When a (010) slab of ordered MgS0.2Se0.8 (Immm) (10.8 Å film) is calculated with rVV10, the conduction band minimum below the vacuum level is 3.4 eV. We ran DFT (LDA) on a neutral Al interstitial in La3AgAl3Ge2 (P31m) (27-atom cell) and found that its density of states within about 0.4 eV of the Fermi energy is 0.469 states/eV per atom. We ran hybrid DFT (HSE06) on an Al atom occupying a Zn lattice site in CdHgS4Zn2 (P-42m) (1 in 8) and found that its computed maximum bandgap in the neighbourhood of the Fermi energy is 1.888 eV and its computed electronic gap between occupied and empty levels is 0.000 eV. We ran DFT (PBEsol) on the (010) surface of NaLiTe (Pnma) (9.1 Å film) and found that its conduction band minimum below the vacuum level is 2.5 eV. We ran hybrid DFT (HSE06) on the (100) surface of BaZn2Si2 (I4/mmm) (4.4 Å film) and found that its density of states within about 0.2 eV of the Fermi energy is 0.225 states/eV per atom. When Au3Ag2In3 (P63/mcm) is calculated with DFT (PBEsol), the mean atomic volume is 20 A^3/atom. When a neutral Zn vacancy in Hf5Ru4Zn (P4/mmm) (40-atom cell) is calculated with r2SCAN+SOC, the density of states within about 0.4 eV of the Fermi energy is 0.306 states/eV per atom. We ran OFR2 on an As atom occupying an Al lattice site in gamma titanium aluminide (4.17% As) and found that its density of states within about 0.4 eV of the Fermi energy is 0.820 states/eV per atom.